Simulation summary

compound, theory, remark, low-frequency dielectric constant
amorphous Ge46Se38Te16, r²SCAN, a learned potential made the glass, 21.8
glassy hafnium barium aluminum oxide (Hf0.62Ba0.3Al0.08O1.66), r²SCAN, a learned potential made the glass, 17.4
glassy hafnium aluminum lanthanum oxide (Hf0.61Al0.31La0.08O1.805), r²SCAN, a learned potential made the glass, 17.1
"glassy Se-As (22 at.% As, balance Se)", r²SCAN, a learned potential made the glass, 9.58
amorphous Al91Zr9 oxynitride with 41% N, r²SCAN, a learned potential made the glass, 11.0
glassy (Al0.66La0.22Y0.12)2O3, r²SCAN, a learned potential made the glass, 12.3
"glassy Se-Ge-Sb (36 at.% Ge and 18 at.% Sb, balance Se)", r²SCAN, a learned potential made the glass, 24.1
glassy indium silicon gallium aluminum oxide (In0.5Si0.3Ga0.11Al0.09O1.65), r²SCAN, a learned potential made the glass, 10.6
glassy Ti-doped TeO2 (10 cation % Ti), r²SCAN, a learned potential made the glass, 21.3
amorphous Sn58Ga22Hf14In6 oxide, r²SCAN, a learned potential made the glass, 16.0
amorphous Si48Te52, r²SCAN, a learned potential made the glass, 11.2
"glassy HfAlON (26.8 at.% Hf, 9.9 at.% Al, 52.5 at.% O and 10.7 at.% N)", r²SCAN, a learned potential made the glass, 18.5
glassy Al-Hf-Zr-O (cation ratio Al:Hf:Zr = 89:6:5), r²SCAN, a learned potential made the glass, 9.79
glassy aluminum potassium silicon strontium oxide (Al0.46K0.25Si0.16Sr0.13O1.265), r²SCAN, a learned potential made the glass, 7.75
glassy In-Si-O (cation ratio In:Si = 93:7), r²SCAN, a learned potential made the glass, 14.6
amorphous Ge63Ta37 oxide, r²SCAN, a learned potential made the glass, 9.66